DFT results

Task: estimate the r²SCAN on r²SCAN+rVV10 geometries result for a free-standing (101) slab of polar orthorhombic (Pca21) HfO2 with 8 cation layers (polar axis along c, under +3% biaxial strain, 1 OH⁻ adsorbed on the positive surface and 1 H⁺ on the negative surface per 39 Å² cell) (remark: not checked against measurements; the bare film is only metastable).
Answer: H2O adsorption energy per pair of charges placed on the faces, relative to the clean slab (negative if exothermic) -2.774 eV

Q: What does r²SCAN+rVV10 give for a free-standing (001) film of 6 cation layers cut from polar orthorhombic (Pca21) ZrO2 (polar axis c, with 1 HCl taken up on each face per 27 Å² cell, faces named by its polarization as cut) (remark: not checked against measurements; the film left that phase as it relaxed, and what it became depends on the search; rough, as the bare film leaves this phase)?
A: The ΔE per adsorbed HCl with respect to the clean film (negative when adsorption is favored) is -2.137 eV.

Q: What does HSE06 on r²SCAN+rVV10 geometries give for a free-standing (100) film of 6 cation layers cut from polar orthorhombic (Pca21) Hf0.5Zr0.5O2 (polar axis c, Hf and Zr in alternate planes, with 1 NH3 taken up on each face per 26 Å² cell) (remark: not checked against measurements; the bare film is only metastable)?
A: The ΔE per adsorbed NH3 with respect to the clean film (negative when adsorption is favored) is -0.964 eV.